According to optB88-vdW//rev-vdW-DF2, cyclo[C(CH(CH3)2)CH(O)CHC(CH2)CHCH](ads) → cyclo[C(C(CH3)2)CH(O)CHC(CH2)CHCH](ads) + H(ads) on Ru(0001) (remark: the same calculation in rev-vdW-DF2 missed its lab check) has an activation barrier from the adsorbed reactant of 0.82 eV.
At the optB88-vdW//rev-vdW-DF2 level, the elementary step star-C4(ads) → CCC(ads) + C(ads) on the Al termination of Al3Ti(110) (star-C4: three bare carbon atoms around a fourth) (remark: the same calculation in rev-vdW-DF2 missed its lab check) shows an activation barrier from the adsorbed reactant of 0.97 eV.
At the rev-vdW-DF2 level, decomposition of adsorbed SiH2OH to adsorbed SiH2 and adsorbed OH on the Mo(321) surface (remark: this method missed its lab check) shows an activation barrier from the adsorbed reactant of 0.39 eV.
According to rev-vdW-DF2, the reaction Si2* → 2 Si* on Ni/Si-terminated NiSi(111) (remark: this method missed its lab check; an adsorbate's atoms are at most weakly bonded to each other; the barrier may be far too high, as the path may not begin at the reactant's lowest pose) has an activation barrier from the adsorbed reactant of 0.68 eV.
At the r2SCAN+rVV10//rev-vdW-DF2 level, the decomposition of SiHCl3* to SiCl3* + H* over silicon-terminated tetragonal MoSi2(112) with preadsorbed fluorine (16.9 atoms/nm²) (1.24 nm² cell) (remark: the same calculation in rev-vdW-DF2 missed its lab check on clean surfaces' barriers; the surface itself rearranges; the layer rearranges into a higher form than its reference, and a lower one may exist; may include a further rebuilding of the surface; further bonds break past the saddle) shows an activation barrier from the adsorbed reactant of 3.71 eV, a reverse activation barrier from the separately adsorbed products of 2.62 eV, an energy of the transition state relative to the gas-phase reactant of 3.29 eV and an energy of the transition state less that on the clean surface, both relative to the gas of 3.11 eV.
According to optB88-vdW//rev-vdW-DF2, the reaction Si3H8* → SiH3SiHSiH3* + H* on Si/Ti-terminated C54-TiSi2(131) (axes a < b < c) (remark: the same calculation in rev-vdW-DF2 missed its lab check; it probably has a faster way to split) has an activation barrier from the adsorbed reactant of 0.11 eV and an energy of the transition state relative to the gas-phase reactant of -1.78 eV.
At the RPBE//rev-vdW-DF2 level, the splitting of adsorbed C2H2 into adsorbed CHC and one hydrogen adatom on the nitrogen-terminated (10-11) plane of epsilon-phase TaN shows an activation barrier from the adsorbed reactant of 1.41 eV and an energy of the transition state relative to the gas-phase reactant of -1.50 eV.
At the optB88-vdW//rev-vdW-DF2 level, the loss of chlorine from SiClN(C(CH3)(NCH3))(CH3)* to form SiN(C(CH3)(NCH3))(CH3)* and Cl* on the Si-terminated (111) facet of CoSi2 (remark: the same calculation in rev-vdW-DF2 missed its lab check) shows an activation barrier from the adsorbed reactant of 1.34 eV.
At the r2SCAN+rVV10//rev-vdW-DF2 level, the reaction Mo((CH3)3CN)2(N(CH3)2)(NH2)* → Mo((CH3)3CN)2(N(CH3)2)* + NH2* on Mo/N-terminated β-Mo2N(001) (remark: the same calculation in rev-vdW-DF2 missed its lab check; the program warned about an electronic state) shows an activation barrier from the adsorbed reactant of 1.07 eV.
At the RPBE//rev-vdW-DF2 level, the reaction CH2N* → HCN* + H* on Si-terminated PtSi(011) (axes b < a < c) shows an activation barrier from the adsorbed reactant of 1.12 eV.
According to RPBE//rev-vdW-DF2, the decomposition of chemisorbed or physisorbed CH3CH(CH2)CH3 to surface-bound CH3C(CH2)CH3 and H on Al/Co-terminated CoAl(110) has an activation barrier from the adsorbed reactant of 0.39 eV.
At the optB88-vdW//rev-vdW-DF2 level, the reaction C2H5* → CH3* + CH2* on N/Ti-terminated TiN(100) (remark: the same calculation in rev-vdW-DF2 missed its lab check) shows an activation barrier from the adsorbed reactant of 2.42 eV.